First-principles data

Task: estimate the r2SCAN+rVV10 result for C$_{30}$H$_{40}$S$_{2}$ (P-1).
Answer: distance between the nearest carbon and hydrogen atoms 1.08 Å, shortest C–C bond length 1.36 Å and distance between the nearest carbon and sulfur atoms 1.72 Å

Task: estimate the r²SCAN result for Zn$_{2}$Ga$_{10}$Sn (Fmmm).
Answer: N_3d(E$_{F}$) of Zn in states/(eV·Zn atom) 0.012, N_4s(E$_{F}$) of Ga in states/(eV·Ga atom) 0.11, N_4p(E$_{F}$) of Ga in states/(eV·Ga atom) 0.28, N_5s(E$_{F}$) of Sn in states/(eV·Sn atom) 0.090 and N_5p(E$_{F}$) of Sn in states/(eV·Sn atom) 0.40